DFT results

r2SCAN+rVV10 predicts that TaTe2 in R-3m has an interband ε2 at 0.5 eV of 16, an interband ε2 at 0.75 eV of 11, an interband ε2 at 1 eV of 8.7, an interband ε2 at 1.25 eV of 12, an interband ε2 at 1.5 eV of 11 and an interband ε2 at 2 eV of 5.6.
r2SCAN predicts that rock-salt PSn in Fm-3m, No. 225 has an interband ε2 at 0.5 eV of 0.00, an interband ε2 at 0.75 eV of 0.00, an interband ε2 at 1 eV of 0.00, an interband ε2 at 1.25 eV of 0.03, an interband ε2 at 1.5 eV of 1.3 and an interband ε2 at 2 eV of 40.
r2SCAN gives AuPt5Y6 in Cmmm, No. 65 an interband ε2 at 3 eV of 6.1 and an interband ε2 at 5 eV of 13.
r2SCAN+U gives Li2Fe3PtO8 in R-3m an interband ε2 at 0.5 eV of 8.6, an interband ε2 at 0.75 eV of 3.3, an interband ε2 at 1 eV of 2.1, an interband ε2 at 1.25 eV of 0.86, an interband ε2 at 1.5 eV of 0.44 and an interband ε2 at 2 eV of 1.1.
r2SCAN predicts that AgPd4W in Pmmm, No. 47 has an interband ε2 at 3 eV of 21 and an interband ε2 at 5 eV of 5.4.
r2SCAN+rVV10 predicts that Se3Sr2Y in P-3m1, No. 164 has an interband ε2 at 0.5 eV of 0.01, an interband ε2 at 0.75 eV of 0.49, an interband ε2 at 1 eV of 18, an interband ε2 at 1.25 eV of 5.5, an interband ε2 at 1.5 eV of 2.4 and an interband ε2 at 2 eV of 0.68.
r2SCAN predicts that Ga2Mg8Ru in C2/m, No. 12 has an interband ε2 at 0.5 eV of 70, an interband ε2 at 0.75 eV of 40, an interband ε2 at 1 eV of 33, an interband ε2 at 1.25 eV of 28, an interband ε2 at 1.5 eV of 32 and an interband ε2 at 2 eV of 26.
r2SCAN predicts that BiPtS in P213, No. 198 has an interband ε2 at 3 eV of 14 and an interband ε2 at 5 eV of 10.